Calculated properties

formula	space group	system	functional	remark	result
Zn2SeTe	P3m1, no. 156	-	DFT-PBE	-	directionally averaged hole effective mass (harmonic mean) 0.224 mₑ
InGaN2	P3m1	-1% uniaxial strain along [0001]	DFT-PBEsol	doubtful: the gap is so narrow that the bands may be inverted	directionally averaged hole effective mass (harmonic mean) 0.156 mₑ
Zn4S3Te	Cm, no. 8	-3% biaxial strain in the (001) plane	DFT-r2SCAN	doubtful	directionally averaged hole effective mass (harmonic mean) 0.370 mₑ
GeSi4	R3m, no. 160	+2% uniaxial strain along [0001]	GFN1-xTB (tight binding)	-	directionally averaged hole effective mass (harmonic mean) 0.277 mₑ; energy relative to the unstrained structure 3.673 meV atom⁻¹; uniaxial stress (+ tensile, − compressive) 2.612 GPa